crystal	space group	system	method	isotropic ¹³C hyperfine coupling a [MHz]	axial ¹³C hyperfine coupling b (A∥ = a + 2b) [MHz]	net spin on the atom (in its Voronoi cell) [electrons]
4H-SiC	P63mc	complex of a vanadium atom occupying a Si lattice site and a C vacancy, 4H polytype, charge 0, spin 1/2, on the hexagonal site of C and the hexagonal site of Si, about Cs symmetry, nucleus: C with 4 Si at 1.87 to 1.89 Å, 3.46 Å from the atom with the most spin, mean of 2 alike	PBEsol on HSE06 geometries	-4.13	-0.57	-0.005